Calculated properties

## Al substituting for Ni at the coincidence interface of NiAl(110) with bcc Ta(110), one antisite atom per 0.70 nm², matched at 2:3 surface cells, rotated by 0°, Ta strained by 0.1% and 0.1%
r2SCAN meta-GGA results
remark: not checked against measurements; an idealized interface, with no sites tried inside the Ta; the conductor would break within itself first
free-surface segregation energy from a substitutional site in bulk NiAl (negative if bound) (antisite atom on the Ta fracture surface): -0.59 eV

## Si substituting for Ni at the coincidence interface of NiAl(110) with Ta-terminated WC-type TaN(0001), one solute atom per 1.51 nm², matched at 13:20 surface cells, rotated by 16.1°, TaN strained by 1.5% and -0.6%
r2SCAN meta-GGA results
remark: not checked against measurements; an idealized interface, with no sites tried inside the TaN; the host has moments that may be an artifact; the conductor would break within itself first
free-surface segregation energy from a substitutional site in bulk NiAl (negative if bound) (solute on the TaN fracture surface): -1.78 eV